Computed values

r2SCAN predicts that Ca$_3$ZnAl$_3$Si$_2$ (No. 189) has a width of the photon-energy range with hyperbolic dispersion of 0.00 eV and an average interband dielectric loss factor ε″ over the 800–2500 nm band of 23. r2SCAN gives CaIrZnGa (No. 36) a resistivity–mean free path product along the worst axis of 63.4 ×10⁻¹⁶ Ω m². r2SCAN gives NaBaUN₃ (C2/c, No. 15) a hole eff. mass (8° from c) of 1.3 mₑ, a hole effective mass along b of 3.5 mₑ and a hole effective mass m$_h$* at 8° from the (100) normal of 4.4 mₑ. r2SCAN predicts that Cu$_2$AuGa (No. 119) has a reflectance at 450 nm of 53 %, a reflectance at 550 nm of 64 %, a reflectance at 633 nm of 76 % and a reflectance at 650 nm of 78 %.